Antisite Si on the C sublattice paired with O in an interstitial position in 4H-silicon carbide (4H polytype, carbon k site, +1 charge state, spin-1/2, approximate point group C1) was studied in DD-PBE0 on HSE06 geometries (remark: this charge is never the stable one), where its total carbon spin population equals 0.28 electrons, its total oxygen spin population equals 0.08 electrons and its total silicon spin population equals 0.65 electrons.